DFT results

Ca3As2O6(11-23) slab (R-3, rhombohedral)
functional: r²SCAN
specific surface energy: 0.5 J m-2

Cs3InBiAs(141) slab (Ima2, orthorhombic)
functional: r²SCAN+rVV10
remark: perhaps lowered by a distortion
specific surface energy: 0.3 J m-2